Computed values

Crystal & Symmetry & System & Theory & Result \\
\hline
In2AlP2As & P3m1 & +1.5% biaxial strain in the (0001) plane & PBE & hole conductivity effective mass (directional harmonic mean) 0.165 mₑ; strain energy per atom 4.683 meV atom⁻¹; direction-averaged in-plane stress σ$_{ip}$ (positive for tension) 1.939 GPa \\
monoclinic GaAlO$_{3}$ & No. 8 & - & PBEsol & shortest Ga–neighbor distance in the first coordination shell 1.819 angstrom; d$_{max}$ from Ga to its first coordination shell 2.082 angstrom \\